DFT results

* Bi2 S1 Te2 [R3m], isolated sheet, 2L: LDA conduction-band effective mass 0.11 mₑ
* Zn3MoN4 [Pmn21]: rev-vdW-DF2 (remark: doubtful) conduction-band effective mass 1.48 mₑ
* O4 Sn3 Zn1 [Pmm2]: PBE+D3(BJ) conduction-band effective mass 0.48 mₑ
* HfZr2Se6 [R-3], sheet, 4 layers: PBE+D3(BJ) (remark: doubtful: the gap is so narrow that the bands may be inverted) conduction-band effective mass 0.34 mₑ
* Cs4HfZrBr12 [R-3m]: PBE (remark: doubtful) conduction-band effective mass 1.77 mₑ
* Al2 S1 Se1 [P63mc]: PBE+D3 conduction-band effective mass 0.49 mₑ
* C1 Cd1 N2 [C2/m]: PBEsol (remark: doubtful) conduction-band effective mass 0.69 mₑ
* Sn2AsBr [Pmn21]: GLLB-SC conduction-band effective mass 0.24 mₑ
* As4 Br1 Cl3 S2 Se2 [Pm]: PBE+D3(BJ) conduction-band effective mass 0.39 mₑ
* S1 Se1 Sn1 [C2/m], isolated sheet, layer number N = 1: rev-vdW-DF2 (remark: doubtful) conduction-band effective mass 0.34 mₑ
* Bi3 Ge2 Sb1 Te8 [Pm]: rev-vdW-DF2 conduction-band effective mass 0.12 mₑ
* Ga1 Se2 Tl1 [I4/mcm]: PBE conduction-band effective mass 0.35 mₑ
* Ge2 S1 Se1 [P21/m], isolated sheet, 2L: rev-vdW-DF2 (remark: doubtful) conduction-band effective mass 1.49 mₑ
* Sc2In2AlGaN6 [Cm]: PBEsol conduction-band effective mass 0.18 mₑ
* Ga2 S1 Se1 Te2 Tl2 [Pm]: PBEsol (remark: doubtful: the gap is so narrow that the bands may be inverted) conduction-band effective mass 0.43 mₑ
* Ge1 O4 Zr1 [Cmmm]: SCAN conduction-band effective mass 0.39 mₑ